{"formula": "(100)-oriented Pt7Ag5 surface", "sg": "No. 10", "case": "d_slab = 11.9 Å", "xc": "r2SCAN+SOC", "density of states within about 0.2 eV of the Fermi energy [states/eV per atom]": 0.813}
{"formula": "ZrRh2", "sg": "Pnma", "case": "(100) surface, 5.5 Å film", "xc": "PBEsol", "density of states within about 0.2 eV of the Fermi energy [states/eV per atom]": 0.839}
{"formula": "Fe8Pt6CoPd", "sg": "No. 2", "xc": "PET-OMat-S (machine-learned potential)", "GH [GPa]": 73.21, "Hill-averaged Young's modulus [GPa]": 192.9, "highest Γ-point phonon frequency of the simulation cell [cm⁻¹]": 239.9, "formation energy referenced to the C2/m phases of Fe4Pt3Co and Fe4Pt3Pd [meV per atom]": 0.547, "ν (Hill average)": 0.318, "longitudinal wave speed cL in a polycrystal [km/s]": 4.497}
{"formula": "Sc10In3Sb3", "sg": "No. 189", "xc": "r²SCAN", "lattice constant a [angstrom]": 8.415, "lattice parameter c [angstrom]": 6.087}
{"formula": "TaW5Au2", "sg": "No. 115", "xc": "EAM (force field)", "bulk elastic modulus [GPa]": 301}
{"formula": "(100)-oriented Co2Cu5 surface", "sg": "No. 71", "case": "d_slab = 6.1 Å", "xc": "r²SCAN", "calculated Eg [eV]": 0.00}
{"formula": "La3MnGaS7", "sg": "No. 173", "case": "neutral La vacancy defect, 24-atom supercell", "xc": "r2SCAN+rVV10", "remark": "not the ground state", "net spin magnetisation per cell [μ_B]": 7, "highest spin moment of any atom [μ_B]": 3.716}
{"formula": "(10-10)-oriented Hf3Zr3GaSb2 surface", "sg": "No. 189", "case": "d_slab = 19.5 Å", "xc": "r²SCAN", "density of states within about 0.2 eV of the Fermi energy [states/eV per atom]": 0.732}
{"formula": "ZnSiO3", "sg": "No. 72", "xc": "r²SCAN", "remark": "doubtful: the cells may differ in a second way, such as a distortion that only some of them made, so their differences needn't come from the stated change", "theoretical density [g/cm³]": 3.364, "expt.": "ZnSiO3 (ilmenite, R-3): density 5.253 g/cm³ (X-ray density, powder X-ray diffraction)"}
{"formula": "ZrPtIn5", "sg": "P4/mmm", "case": "Fe substituting for Pt, 1 in 4", "xc": "r2SCAN+rVV10", "remark": "doubtful", "net spin magnetisation per cell [μ_B]": 1.623}
{"formula": "Pt3Te8", "sg": "R-3", "xc": "r²SCAN", "lattice constant a [angstrom]": 9.473, "lattice parameter c [angstrom]": 11.08, "theoretical density [g/cm³]": 9.293, "mean nearest-neighbor separation [angstrom]": 2.706, "separation of the closest pair of atoms [angstrom]": 2.697}
{"formula": "(101)-oriented ordered Ba2.5Ca0.5Mg2 surface", "sg": "No. 123", "case": "d_slab = 12.6 Å", "xc": "BEEF-vdW", "calculated Eg [eV]": 0.00}
{"formula": "VIr6Rh", "sg": "No. 123", "case": "substitutional Fe impurity at the Ir site (next to 8 Ir and 4 Rh), substitution level 1/24", "xc": "HISS", "density of states within about 0.4 eV of the Fermi energy [states/eV per atom]": 0.535, "spin polarization near the Fermi level [%]": 2.92, "net spin magnetisation per cell [μ_B]": 4.859, "highest spin moment of any atom [μ_B]": 3.788}
{"formula": "delafossite PdCoO2", "sg": "R-3m", "case": "Lu substituting for Pd, 1 in 7", "xc": "r²SCAN", "lattice constant a [angstrom]": 2.840, "lattice parameter c [angstrom]": 18.01, "⟨dNN⟩ (dopant site, 2-fold coordination) [angstrom]": 2.113, "atomic volume change ΔΩ/Ω0 [%]": 2.499}
{"formula": "(11-20)-oriented Li2BaSrSb2 surface", "sg": "No. 164", "case": "d_slab = 12.1 Å", "xc": "HSE06", "calculated Eg [eV]": 1.55}
{"formula": "Pt5PdS12", "sg": "No. 12", "xc": "r2SCAN+D3(BJ)", "lattice constant a [angstrom]": 6.120, "lattice parameter b [angstrom]": 10.60, "lattice parameter c [angstrom]": 10.78, "theoretical density [g/cm³]": 7.091, "mean nearest-neighbor separation [angstrom]": 2.384, "β (conventional cell) [deg]": 100.9}
{"formula": "(11-20)-oriented Co2N surface", "sg": "No. 162", "case": "d_slab = 9.3 Å", "xc": "PBEsol", "workfunction [eV]": 4.49}
{"formula": "(100)-oriented TaNi7As2 surface", "sg": "No. 139", "case": "d_slab = 3.7 Å", "xc": "r²SCAN", "surface formation energy [J/m²]": 1.82}
{"formula": "Ba4Se3Te", "sg": "I4/mmm", "xc": "HSE06", "bulk elastic modulus [GPa]": 36}
{"formula": "ordered Sn0.25Si0.25Ge0.5", "sg": "No. 156", "xc": "LDA", "density of states within about 0.4 eV of the Fermi energy [states/eV per atom]": 0.126}
{"formula": "HfZr2SnSe8", "sg": "P-3m1", "case": "V substituting for Hf, 1 in 4", "xc": "PET-OMat-S+D3(BJ) (machine-learned potential)", "substitution energy [eV]": 2.71}
{"formula": "BaLaAl2Ge2", "sg": "P-3m1", "case": "neutral Al vacancy, 54-atom cell", "xc": "r²SCAN", "remark": "doubtful: the cells may differ in a second way, such as a distortion that only some of them made, so their differences needn't come from the stated change", "maximum host-atom displacement Δr_max [angstrom]": 0.157}
{"formula": "Ti6TlSnC2", "sg": "No. 225", "xc": "HSE06", "E_f [eV/atom]": -0.60}
{"formula": "La2AsTe", "sg": "No. 166", "xc": "PET-OMAD-S (machine-learned potential)", "GH [GPa]": 21.79, "Hill-averaged Young's modulus [GPa]": 58.75, "elastic modulus C11 [GPa]": 94.05, "elastic modulus C12 [GPa]": 37.68, "elastic modulus C13 [GPa]": 59.68, "elastic modulus C33 [GPa]": 78.34}
{"formula": "(10-10)-oriented CeAgPb surface", "sg": "No. 186", "case": "d_slab = 4.2 Å", "xc": "SCAN+rVV10", "workfunction [eV]": 4.27}
{"formula": "(010)-oriented Cs2SiH2F4 surface", "sg": "No. 12", "case": "d_slab = 11.8 Å", "xc": "PBEsol", "surface formation energy [J/m²]": 0.34}
{"formula": "TiTaCo2Al4", "sg": "No. 25", "xc": "AM05", "density of states within about 0.4 eV of the Fermi energy [states/eV per atom]": 0.545}
{"formula": "CoAsO4", "sg": "C2/m", "case": "sheet, 4 layers", "xc": "rVV10", "VBM depth below vacuum [eV]": 7.36}
{"formula": "ordered Mg0.625Cd0.375S", "sg": "No. 81", "case": "neutral Cd-on-Mg antisite defect (site 4 of 4), 32-atom supercell, referenced to the pure elements", "xc": "r²SCAN", "E_form [eV]": 1.74}
{"formula": "GaAl5P4As2", "sg": "P3m1", "case": "Zn substituting for Al (site 1 of 5), 5% Zn", "xc": "MN15", "remark": "doubtful: the k-mesh, or the interpolation on it, may be too coarse", "calculated largest gap near EF [eV]": 1.655}
{"formula": "Ba4GeTeI2", "sg": "P2/m", "case": "N substituting for Ge, 1 in 4", "xc": "PBEsol", "substitution energy [eV]": 0.28}
{"formula": "Hf2TaSe6", "case": "neutral Hf vacancy in a sheet, 27-atom cell", "xc": "r²SCAN", "remark": "doubtful", "workfunction [eV]": 5.90}